According to PBE+D3(BJ), CuAu-ordered GaAs0.5P0.5 (P-4m2, #115) has a polycrystalline shear modulus in the Voigt-Reuss-Hill approximation of 45.65 GPa, an aggregate Young's modulus Y (VRH) of 114.5 GPa, an ω_max(Γ) of the simulation cell of 353.9 cm⁻¹, an energy of mixing ΔE_mix (reference states: GaAs and GaP, both in space group F-43m) of 7.471 meV per atom, a polycrystalline Poisson's ratio ν (Hill average) of 0.254 and a longitudinal wave speed cL in a polycrystal of 5.448 km s⁻¹.

At the PET-OMat-S (machine-learned potential) level, AgCuAs2S2 (Pmn21) shows a polycrystalline shear modulus in the Voigt-Reuss-Hill approximation of 17.57 GPa and an aggregate Young's modulus Y (VRH) of 47.73 GPa.

At the PET-OMAD-S (machine-learned potential) level, AgInTe2 (R3m) shows a polycrystalline shear modulus in the Voigt-Reuss-Hill approximation of 10.58 GPa, an aggregate Young's modulus Y (VRH) of 29.16 GPa, a C11 of 62.02 GPa, a C12 of 38.50 GPa, a C13 of 26.28 GPa and a C33 of 56.20 GPa.

At the DFT-LDA level, B4Sb3As (P-43m) shows a polycrystalline shear modulus in the Voigt-Reuss-Hill approximation of 100.5 GPa, an aggregate Young's modulus Y (VRH) of 233.8 GPa, a polycrystalline Poisson's ratio ν (Hill average) of 0.163, a Vickers hardness HV from an empirical formula of 15.18 GPa, a longitudinal wave speed cL in a polycrystal of 6.379 km s⁻¹ and an isotropic aggregate VS of 4.048 km s⁻¹.

According to PET-OMat-S (machine-learned potential), ordered Na0.75Li0.25Br0.25Cl0.75 (R3m, #160) has a polycrystalline shear modulus in the Voigt-Reuss-Hill approximation of 4.15 GPa, an aggregate Young's modulus Y (VRH) of 11.52 GPa, an ω_max(Γ) of the simulation cell of 294.4 cm⁻¹, an energy of mixing ΔE_mix (reference states: Na3LiBr4 and Na3LiCl4, both in space group P-43m) of 2.257 meV per atom, a polycrystalline Poisson's ratio ν (Hill average) of 0.389 and a longitudinal wave speed cL in a polycrystal of 3.496 km s⁻¹.

According to r2SCAN+rVV10, AuAgCs2O2 (Fmmm, #69) has a polycrystalline shear modulus in the Voigt-Reuss-Hill approximation of 10.41 GPa, an aggregate Young's modulus Y (VRH) of 27.80 GPa, an ω_max(Γ) of the simulation cell of 544.5 cm⁻¹, an energy of mixing ΔE_mix (reference states: CsAuO and CsAgO, both in space group I4/mmm) of -8.524 meV per atom, a polycrystalline Poisson's ratio ν (Hill average) of 0.335 and a longitudinal wave speed cL in a polycrystal of 2.567 km s⁻¹.

According to PET-OMat-S (machine-learned potential), Ga3Al2P2As3 (Imm2) has a polycrystalline shear modulus in the Voigt-Reuss-Hill approximation of 42.20 GPa, an aggregate Young's modulus Y (VRH) of 104.8 GPa, a polycrystalline Poisson's ratio ν (Hill average) of 0.242 and a Vickers hardness HV from an empirical formula of 6.372 GPa.

At the MACE-MPA-0 (machine-learned potential) level, ordered InAl0.5Ga0.5O3 (R3, #146) shows a polycrystalline shear modulus in the Voigt-Reuss-Hill approximation of 79.49 GPa, an aggregate Young's modulus Y (VRH) of 207.9 GPa, an ω_max(Γ) of the simulation cell of 628.9 cm⁻¹, an energy of mixing ΔE_mix (reference states: InAlO3 and InGaO3, both in space group R32) of -1.652 meV per atom, a polycrystalline Poisson's ratio ν (Hill average) of 0.307 and a longitudinal wave speed cL in a polycrystal of 6.752 km s⁻¹.